crystal & symmetry & system & functional & result \\
\hline
MoSeTe & P-3m1, No. 164 & freestanding sheet, 5 ML & PET-OMat-S+D3(BJ) (machine-learned potential) & cleaving energy 0.58 J/m² \\
naquite (FeSi) & - & (001) facet, film 6.6 angstroms in thickness & HSE & total magnetic moment per atom 0.94 μB per atom \\